Simulation summary

At the mBEEF level, the neutral Ge vacancy (5-fold site) in tetragonal Ca2PdCu4Ge3 [P-4m2] (30-atom host supercell) shows a DOS within ~0.4 eV of EF of 0.400 states/eV per atom. According to r2SCAN meta-GGA, a neutral Pd vacancy in PdSbF6 [Fm-3m] (32-atom cell) has a DOS within ~0.4 eV of EF of 0.452 states/eV per atom. At the DFT (PBEsol) level, a Pb-on-vanadium substitution in 211 MAX phase vanadium aluminum carbide (6.25% Pb substitution) shows a DOS within ~0.4 eV of EF of 0.558 states/eV per atom. According to HSE03, monoclinic CaPdSi [P21/c] has a DOS within ~0.4 eV of EF of 0.323 states/eV per atom. At the SG4 level, trigonal Sc2C (discandium carbide) [P-3m1] shows a DOS within ~0.4 eV of EF of 0.816 states/eV per atom. At the BEEF-vdW level, Ag4TeSeS4 [Cm] shows a DOS within ~0.4 eV of EF of 0.477 states/eV per atom. At the TM level, a neutral lattice vacancy in rhombohedral polonium (32-atom host supercell) shows a DOS within ~0.4 eV of EF of 0.588 states/eV per atom. At the vdW-DF3-opt2 level, a Pd-on-Au substitution (next to 6 Al and 3 Sc) in hexagonal ScAuAl [P-62c] (1-in-12 replacement) (remark: doubtful: the cells may differ in a second way, such as a distortion that only some of them made, so their differences needn't come from the stated change) shows a DOS within ~0.4 eV of EF of 0.378 states/eV per atom. According to HSE06 hybrid DFT, In substituting for Au in BaMgAu2Ga [I-4m2] (1 in 10) has a DOS within ~0.4 eV of EF of 0.456 states/eV per atom. According to r2SCAN+D3(BJ)-ATM, trigonal TiRhZn [P-3m1] has a DOS within ~0.4 eV of EF of 0.522 states/eV per atom. At the DFT-LDA level, a neutral Zr-on-Y antisite (6-fold site) in Y3Zr2N4 [P-3m1] (36-atom cell) shows a DOS within ~0.4 eV of EF of 0.394 states/eV per atom. At the r2SCAN meta-GGA level, a Be-on-Al substitution in tetragonal NiAl2O4 (nickel aluminate) [I41/amd] (1-in-8 replacement) shows a DOS within ~0.4 eV of EF of 0.324 states/eV per atom, a spin polarisation near the Fermi level of -100 %, a net μ_spin per cell of 9 μ_B and a maximum spin magnetic moment on a single atom of 1.760 μ_B. According to r2SCAN meta-GGA, neutral H at an interstitial site in rhombohedral Ca3La2 [R-3m] (35-atom host supercell) has a DOS within ~0.4 eV of EF of 1.239 states/eV per atom. At the DFT-LDA level, monoclinic VSn2PtSe8 [P2/m] shows a DOS within ~0.4 eV of EF of 0.457 states/eV per atom, a spin polarisation near the Fermi level of 47.43 % and a maximum spin magnetic moment on a single atom of 1.397 μ_B. According to DFT-LDA, the neutral W vacancy (next to 5 S and 1 Se) in monoclinic W2V2S7Se [Cm] (24-atom host supercell) has a DOS within ~0.4 eV of EF of 0.548 states/eV per atom, a spin polarisation near the Fermi level of -2.87 %, a net μ_spin per cell of 1.386 μ_B and a maximum spin magnetic moment on a single atom of 0.329 μ_B. At the HSE06 hybrid DFT level, a neutral N self-interstitial in rhombohedral V3N2 [R-3c] (40-atom host supercell) shows a DOS within ~0.4 eV of EF of 0.458 states/eV per atom.